Simulation summary

[detailed balance with unit sticking on RPBE//rev-vdW-DF2] AlH3(ads) on RhAl(110) with Al/Rh termination (remark: the same calculation in rev-vdW-DF2 missed its lab check on binding energies): log10 of the desorption rate constant in s⁻¹ (200 °C) = -12.9, log10 of the desorption rate constant in s⁻¹ (300 °C) = -8.0, log10 of the desorption rate constant in s⁻¹ (400 °C) = -4.6